First-principles data

an O vacancy near the interface of nitrided SiO2 on the polar faces of 4H-SiC, 0.4 Å into the amorphous SiO2 from interface 1, the Si face, (0001), of 4H-SiC against nitrided SiO2, total charge 0, reaction: Si-Si + HF → Si-F + H-Si by HSE06 (remark: one path at one site in one model; may include a change elsewhere in the stack; not checked against measurements) -> energy of the initial state relative to the neutral site alone and HF in the gas -0.13 eV, energy of the transition state relative to the neutral site alone and HF in the gas 0.99 eV, energy of the final state relative to the neutral site alone and HF in the gas -1.42 eV